First-principles data

| Formula | Space group | Functional | Result |
|---|---|---|---|
| Ti2SiC | P63/mmc | r2SCAN | volume per atom 12.9 Å3/atom |
| (221) BaInO₃ surface | Pm-3m, cubic | r2SCAN | γ_surf 0.85 J/m^2 |
| Ti3Mn2Rh | P4/mmm | r2SCAN | ρ 7.22 g/cm³; energy relative to competing phases 11 meV atom⁻¹; atomization energy per atom 4.74 eV atom⁻¹; Fermi-level density of states 0.45 per eV per atom |
| B₄Co₄Na | P4₂/n, tetragonal | r2SCAN | shear strain at maximum shear stress 20 %; (001)[100] ideal shear strength 16.9 GPa |